{"compound": "ordered GaP₀.₅Sb₀.₅ (0 1 0) surface", "space_group": "C2/m", "system": "3.7-Å-thick slab", "method": "HSE06", "remark": "doubtful: it includes the strain energy of another functional's geometry", "surface energy [J/m²]": 0.4}
{"compound": "La₂YGaN", "space_group": "P4/mmm", "method": "PBEsol", "density of states within about 0.4 eV of the Fermi level [states/eV per atom]": 0.526}
{"compound": "Zr₅MoRh₄", "space_group": "P4/mmm", "method": "PET-OMAD-S (machine-learned potential)", "shear modulus (Hill average) [GPa]": 41.18, "Young's modulus (Hill average) [GPa]": 113.8, "elastic constant C11 [GPa]": 205.2, "elastic constant C12 [GPa]": 155.3, "elastic constant C13 [GPa]": 122.7, "elastic constant C33 [GPa]": 232.2}
{"compound": "Mg₂Zn₃S₄O", "space_group": "C2", "method": "HSE06", "volume [Å³ per atom]": 19}
{"compound": "tetragonal perovskite SnTiO3", "space_group": "P4mm", "method": "PBEsol", "median energy of the optical transitions [eV]": 5.472}
{"compound": "TaFeB₄ (112̄0) surface", "space_group": "P6/mmm", "system": "7.7-Å-thick slab", "method": "PBEsol", "work function [eV]": 4.7}
{"compound": "Ta2Co3Cu3", "space_group": "Cm", "system": "(010) surface, 3.6 Å film", "method": "HISS", "density of states within about 0.2 eV of the Fermi level [states/eV per atom]": 0.164, "spin polarisation near the Fermi level [%]": -39.33, "largest spin moment on one atom [μB]": 1.847}
{"compound": "IrCo₆Ni", "space_group": "P6̄m2", "method": "HSEsol", "remark": "doubtful: the run may have ended in a false, metastable or unconverged electronic or spin state", "density of states within about 0.4 eV of the Fermi level [states/eV per atom]": 0.449, "spin polarisation near the Fermi level [%]": -52.40, "largest spin moment on one atom [μB]": 2.090}
{"compound": "CuZr₂Sb₃", "space_group": "P4̄m2", "system": "neutral vacant zirconium site (Va_Zr), periodic cell with 24 atoms", "method": "r²SCAN", "mean outward shift of the defect site's first shell of neighbours [Å]": -0.010, "largest shift of a host atom [Å]": 0.253}
{"compound": "TiCr₃Te₈", "space_group": "R3̄m", "system": "atomically thin sheet, 2 ML", "method": "HSE06", "remark": "doubtful: this k-mesh is coarse for a metal", "work function [eV]": 5.5}
{"compound": "ScMn₂Al₅ (1 0 0) surface", "space_group": "I4/mmm", "system": "9.8-Å-thick slab", "method": "HSE06", "density of states within about 0.2 eV of the Fermi level [states/eV per atom]": 0.352, "spin polarisation near the Fermi level [%]": -7.75, "largest spin moment on one atom [μB]": 4.218}
{"compound": "FeCo₅", "space_group": "Cmmm", "method": "HISS", "density of states within about 0.2 eV of the Fermi level [states/eV per atom]": 0.252, "spin polarisation near the Fermi level [%]": -26.60, "largest spin moment on one atom [μB]": 3.532}